Calculated properties

Task: estimate the optB88-vdW//rev-vdW-DF2 result for Mo(acac)3 + O → Mo(CH$_{3}$C(O)CC(CH$_{3}$)O)(acac)2 + OH (reactants and products adsorbed on Mo(110)) (acac: acetylacetonate) (remark: the same calculation in rev-vdW-DF2 missed its lab check; the barrier may be too low, as DFT didn't follow the whole path).
Answer: activation barrier with respect to the separately adsorbed reactants 1.77 eV

Task: estimate the r2SCAN+rVV10//rev-vdW-DF2 result for the conversion of adsorbed CH$_{3}$C(O)NCH$_{2}$ and adsorbed oxygen into adsorbed CH$_{3}$C(O)NCH and adsorbed OH on Ru(0001) (remark: the same calculation in rev-vdW-DF2 missed its lab check).
Answer: activation barrier with respect to the separately adsorbed reactants 1.71 eV